Computed values

r2SCAN meta-GGA run on orthorhombic VSi2 (vanadium disilicide) (F222), (113) face finished: E_surf = 2.2 J/m²
r2SCAN+rVV10 run on monoclinic Sn6As7P (C2), (010) face finished: E_surf = 0.6 J/m²
r2SCAN meta-GGA run on chalcopyrite cadmium tin phosphide, (114) face finished: E_surf = 0.8 J/m²
r2SCAN meta-GGA run on cubic LuRh2In (Fm-3m), (210) face finished: E_surf = 1.8 J/m²
r2SCAN meta-GGA run on monoclinic RbNb3Se3 (P2_1/m), (001) face finished: E_surf = 0.2 J/m²
DFT (PBEsol) run on TiV11Ga3Si (Cm), (11-1) surface finished: E_surf = 2.4 J/m²
DFT (PBEsol) run on TiPdPb (Pnma), (301) surface finished: E_surf = 1.3 J/m²
r2SCAN meta-GGA run on GeO2 (P2/m), (301) surface finished: E_surf = 1.1 J/m²